Within r²SCAN0, BaSr<sub>3</sub>Cd<sub>4</sub>Sb<sub>4</sub>Br<sub>4</sub> in Pm, #6 (remark: doubtful: it includes the strain energy of another functional's geometry) is found to have a mixing enthalpy with respect to R-3m SrCdSbBr and R-3m BaCdSbBr of -0.789 meV atom⁻¹.

Within PET-MAD-S 1.6 (machine-learned potential), BaSrCd<sub>2</sub>Sb<sub>2</sub>Br<sub>2</sub> in P2/m, #10 (remark: doubtful) is found to have a mixing enthalpy with respect to R-3m SrCdSbBr and R-3m BaCdSbBr of -0.666 meV atom⁻¹.